Simulation summary

HSE run on Tm2PtN2 (I4/mmm, tetragonal) finished: formation energy per atom = -1.61 eV/atom
r2SCAN+U+rVV10 run on MnVO4 (Imma, orthorhombic) finished: formation energy per atom = -2.20 eV/atom
r²SCAN run on CaRuO4 (P-1, triclinic) finished: formation energy per atom = -1.80 eV/atom
HSE run on NaZnAs (Pnma, orthorhombic) finished: formation energy per atom = -0.50 eV/atom
r2SCAN+U+rVV10 run on CaO3 (Aea2, orthorhombic) finished: formation energy per atom = -1.64 eV/atom
r²SCAN run on NaFe4Sb12 (Im-3) finished: formation energy per atom = -0.02 eV/atom
r2SCAN+rVV10 run on Ta4CoAs (I422, tetragonal) finished: formation energy per atom = -0.40 eV/atom
r2SCAN+rVV10 run on HfRhZn (Pnma, orthorhombic) finished: formation energy per atom = -0.66 eV/atom